When BHN(C(CH<sub>3</sub>)(NCH<sub>3</sub>))(CH<sub>3</sub>)* → BN(C(CH<sub>3</sub>)(NCH<sub>3</sub>))(CH<sub>3</sub>)* + H* on the Ru(10-15) surface is calculated with harmonic transition-state theory on rev-vdW-DF2 (remark: this method missed its lab check on barriers; a bond is so stretched that an adsorbate may be little more than its pieces), the log10 of the forward rate constant in s⁻¹ (200 °C) is 12.5, the log10 of the forward rate constant in s⁻¹ (300 °C) is 12.4 and the log10 of the forward rate constant in s⁻¹ (400 °C) is 12.4. When the reaction SiF2I* → SiF2* + I* on Ni/Si-terminated NiSi(010) (axes b < a < c) is calculated with harmonic transition-state theory on RPBE//rev-vdW-DF2, the log10 of the forward rate constant in s⁻¹ (200 °C) is 10.1, the log10 of the forward rate constant in s⁻¹ (300 °C) is 10.6, the log10 of the forward rate constant in s⁻¹ (400 °C) is 10.9 and the log10 of the backward rate constant in s⁻¹ (300 °C, per site at unit coverages) is 5.9.